First-principles data

We ran rev-vdW-DF2 on C<sub>2</sub>H<sub>2</sub>Cl<sub>2</sub> (P2<sub>1</sub>/c, No. 14) and found that its density ρ is 1.67 g/cm3 and its energy relative to competing phases is 302 meV atom⁻¹.

When SrCu2SnSe4 (Ama2) is calculated with r2SCAN+rVV10, the density ρ is 5.48 g/cm3, the energy relative to competing phases is 27 meV atom⁻¹ and the cohesive energy of the solid is 3.89 eV per atom.

When quaternary Heusler MnFeCoGe is calculated with DFT-r2SCAN, the density ρ is 8.82 g/cm3, the energy relative to competing phases is 127 meV atom⁻¹, the cohesive energy of the solid is 4.20 eV per atom and the total DOS at the Fermi energy is 0.48 per eV per atom.

We ran PBE+U on ZnMn<sub>4</sub>O<sub>5</sub> (I-4, No. 82) and found that its density ρ is 4.46 g/cm3.

We ran DFT-PBE on ZrCrB4 (Cmmm) and found that its density ρ is 5.71 g/cm3, its energy relative to competing phases is 5 meV atom⁻¹, its cohesive energy of the solid is 6.60 eV per atom and its total DOS at the Fermi energy is 0.29 per eV per atom.

When NaCoSi (P4/nmm) is calculated with DFT-r2SCAN, the density ρ is 3.58 g/cm3, the cohesive energy of the solid is 3.65 eV per atom and the total DOS at the Fermi energy is 0.23 per eV per atom.

When EuBiGeO<sub>6</sub> (P312, No. 149) is calculated with r2SCAN+rVV10, the density ρ is 7.48 g/cm3, the energy relative to competing phases is 67 meV atom⁻¹ and the cohesive energy of the solid is 4.82 eV per atom.

When Ba<sub>2</sub>TeCl<sub>3</sub> (P1, No. 1) is calculated with r2SCAN+rVV10, the density ρ is 4.43 g/cm3, the energy relative to competing phases is 68 meV atom⁻¹ and the cohesive energy of the solid is 4.38 eV per atom.

When palladium diantimonide (Pa-3, No. 205) is calculated with DFT-r2SCAN, the density ρ is 8.37 g/cm3, the cohesive energy of the solid is 3.41 eV per atom and the total DOS at the Fermi energy is 0.295 per eV per atom. Experiment gives it a density of 8.625 g/cm³ (pyrite, 298 K).

When YNi3B2 (P6/mmm) is calculated with DFT-r2SCAN, the density ρ is 7.19 g/cm3, the energy relative to competing phases is 73 meV atom⁻¹, the cohesive energy of the solid is 5.53 eV per atom and the total DOS at the Fermi energy is 0.62 per eV per atom.

When K<sub>4</sub>Cu<sub>4</sub>Fe<sub>3</sub>S<sub>8</sub> (I222, No. 23) is calculated with DFT-r2SCAN, the density ρ is 3.59 g/cm3, the energy relative to competing phases is -2 meV atom⁻¹ and the cohesive energy of the solid is 3.85 eV per atom.

When monazite-type CaSeO4 (P21/c) is calculated with DFT-r2SCAN, the density ρ is 3.87 g/cm3, the energy relative to competing phases is 8 meV atom⁻¹ and the cohesive energy of the solid is 4.47 eV per atom. When CaSeO4 (tetragonal, I41/a) is measured, the density is 3.93 g/cm³.

We ran DFT-r2SCAN on LaGaGe (I4<sub>1</sub>md, No. 109) and found that its density ρ is 6.65 g/cm3, its cohesive energy of the solid is 4.40 eV per atom and its total DOS at the Fermi energy is 0.31 per eV per atom.

When NbVO<sub>4</sub> (Cmmm, No. 65) is calculated with DFT-r2SCAN, the density ρ is 5.21 g/cm3 and the cohesive energy of the solid is 6.53 eV per atom.

We ran r2SCAN+U on Sr2TaVO6 (C2/m) and found that its density ρ is 6.70 g/cm3 and its energy relative to competing phases is -46 meV atom⁻¹.

We ran DFT-PBE on ZrTa<sub>8</sub>S (P4/nmm, No. 129) and found that its density ρ is 14.10 g/cm3, its energy relative to competing phases is 55 meV atom⁻¹, its cohesive energy of the solid is 7.71 eV per atom and its total DOS at the Fermi energy is 1.14 per eV per atom.

We ran DFT-PBE on La<sub>3</sub>Sn (Pm-3m, No. 221) and found that its density ρ is 6.92 g/cm3, its energy relative to competing phases is -16 meV atom⁻¹, its cohesive energy of the solid is 4.45 eV per atom and its total DOS at the Fermi energy is 1.46 per eV per atom.

We ran r2SCAN+U on Cs<sub>5</sub>Tl<sub>2</sub>Mn<sub>2</sub>F<sub>11</sub> (Amm2, No. 38) and found that its density ρ is 5.34 g/cm3.

When Sr2NiPoO6 (Fm-3m) is calculated with r2SCAN+U, the density ρ is 6.77 g/cm3 and the energy relative to competing phases is 35 meV atom⁻¹.

We ran r2SCAN+U on Cs<sub>3</sub>Zn<sub>2</sub>CoF<sub>9</sub> (R-3m, No. 166) and found that its density ρ is 5.09 g/cm3 and its energy relative to competing phases is 8 meV atom⁻¹.

We ran DFT-r2SCAN on CsHg<sub>2</sub>Sb<sub>3</sub> (Cmcm, No. 63) and found that its density ρ is 7.11 g/cm3, its energy relative to competing phases is 86 meV atom⁻¹, its cohesive energy of the solid is 1.70 eV per atom and its total DOS at the Fermi energy is 0.29 per eV per atom.

We ran DFT-r2SCAN on Pd<sub>2</sub>BeAl (Fm-3m, No. 225) and found that its density ρ is 8.07 g/cm3, its energy relative to competing phases is 48 meV atom⁻¹, its cohesive energy of the solid is 4.60 eV per atom and its total DOS at the Fermi energy is 0.35 per eV per atom.

When γ-Be<sub>2</sub>(BO<sub>3</sub>)F is calculated with DFT-PBE, the density ρ is 2.18 g/cm3, the energy relative to competing phases is -88 meV atom⁻¹ and the cohesive energy of the solid is 6.27 eV per atom.

When Ni<sub>3</sub>CuBe<sub>2</sub>Si<sub>2</sub> (P-4m2, No. 115) is calculated with DFT-r2SCAN, the density ρ is 6.50 g/cm3, the energy relative to competing phases is 23 meV atom⁻¹, the cohesive energy of the solid is 4.74 eV per atom and the total DOS at the Fermi energy is 0.31 per eV per atom.

We ran DFT-r2SCAN on Cs<sub>2</sub>Au<sub>2</sub>Bi (C2/c, No. 15) and found that its density ρ is 7.10 g/cm3, its energy relative to competing phases is 33 meV atom⁻¹ and its cohesive energy of the solid is 2.53 eV per atom.

We ran DFT-r2SCAN on LiNiCuGa (F-43m, No. 216) and found that its density ρ is 7.05 g/cm3, its energy relative to competing phases is 37 meV atom⁻¹, its cohesive energy of the solid is 3.47 eV per atom and its total DOS at the Fermi energy is 0.40 per eV per atom.

When Rb<sub>2</sub>CoMnS<sub>4</sub> (C2, No. 5) is calculated with DFT-r2SCAN, the density ρ is 3.22 g/cm3, the energy relative to competing phases is -2 meV atom⁻¹ and the cohesive energy of the solid is 3.68 eV per atom.

When WB (Fm-3m) is calculated with DFT-PBE, the density ρ is 14.48 g/cm3, the cohesive energy of the solid is 7.47 eV per atom and the total DOS at the Fermi energy is 0.52 per eV per atom. In the lab, WB (tetragonal, I41/amd) shows a cohesive energy of 7.73 eV per atom (atomization energy from thermochemical data at 298 K). In the lab, WB (δ, tetragonal, I41/amd) shows a density of 15.74 g/cm³.

When potassium tetrafluoroborate (R3m, No. 160) is calculated with DFT-PBE, the density ρ is 2.25 g/cm3, the energy relative to competing phases is 26 meV atom⁻¹ and the cohesive energy of the solid is 4.96 eV per atom. As measured, KBF4 (orthorhombic, Pnma) has a density of 2.498 g/cm³ (293 K).

We ran DFT-r2SCAN on Y<sub>3</sub>Cu<sub>4</sub>Si<sub>4</sub> (Immm, No. 71) and found that its density ρ is 5.71 g/cm3, its cohesive energy of the solid is 4.91 eV per atom and its total DOS at the Fermi energy is 0.197 per eV per atom.

We ran r2SCAN+D3 on CaZrS3 (R3c) and found that its density ρ is 3.26 g/cm3 and its energy relative to competing phases is 63 meV atom⁻¹.

We ran DFT-r2SCAN on ZnB2O4 (I-4) and found that its density ρ is 4.32 g/cm3, its energy relative to competing phases is 34 meV atom⁻¹ and its cohesive energy of the solid is 5.92 eV per atom. As measured, ZnB2O4 (phase not stated) has a density of 4.2 g/cm³ (single crystal).